{"compound": "amorphous InGaZnO4", "system": "O atom (bonded to 1 In, 1 Ga and 1 Zn; 2.84 Å from the defect) at interstitial H (charge -1; as H on metal; nearest metals In at 1.8 Å, In at 2.0 Å, Ga at 2.7 Å, Zn at 2.7 Å and Zn at 3.0 Å)", "method": "LAK on r2SCAN geometries", "remark": "such values missed their lab check; a learned potential made the glass; usually not the lowest form at this charge; includes a lasting rearrangement of the glass", "¹⁷O quadrupole coupling C_Q (eQV_zz/h) [MHz]": 4.37}